First-principles data

Within HSE06, Ca on Al's site next to Ge on Al's site in wurtzite AlN (P63mc) (charge +1, spin 1/2, about C1 symmetry, nucleus: Al with 4 N at 1.86 to 1.90 Å, 1.9 Å from the atom with the most spin, the lower in isotropic coupling's size of 2 such) (remark: the isotropic part lacks core polarization) is found to have a smallest-magnitude principal value of the ²⁷Al hyperfine tensor of -25.8 MHz, an intermediate-magnitude principal value of the ²⁷Al hyperfine tensor of -27.8 MHz and a ²⁷Al principal hyperfine constant A_ii (largest in magnitude) of -28.6 MHz.